Calculated properties

crystal, case, functional, remark, result
Ge (Fd-3m) with Zn on 0.781% of the Ge sites (3.4×10²⁰ cm⁻³), "periodic array of neutral dopants, at the undoped r2SCAN lattice, no spin-orbit coupling, conduction band edge taken at L", DFT (r2SCAN), not checked against measurements, Fermi level below the valence band edge (undoped host with as many holes in jellium) 0.327 eV
bulk BAs (F-43m) in which 1.56% of the arsenic sites are occupied by silicon (impurity density 5.7×10²⁰ cm⁻³), "periodic neutral impurities, r2SCAN lattice of the undoped host, spin-orbit coupling neglected", TASK on r2SCAN geometries, not checked against measurements, Fermi level below the valence band edge 0.278 eV; Fermi level below the conduction band edge 1.811 eV
bulk InSb (F-43m) in which 3.12% of the indium sites are occupied by magnesium (impurity density 4.5×10²⁰ cm⁻³), "neutral dopant repeated periodically, cell clamped at the dopant-free r2SCAN+rVV10 lattice, SO coupling ignored", HSE06 on r2SCAN geometries, not checked against measurements, Fermi level below the valence band edge 0.199 eV; Fermi level below the conduction band edge 0.563 eV
"Zn-doped GaAlAs2 (P-4m2, 1.4×10²¹ cm⁻³, 12.5% of Ga sites substituted)", "chemically ordered alloy, periodic neutral impurities, r2SCAN lattice of the undoped host, spin-orbit coupling neglected", DFT (r2SCAN), not checked against measurements, Fermi level below the valence band edge 0.263 eV; Fermi level below the conduction band edge 1.752 eV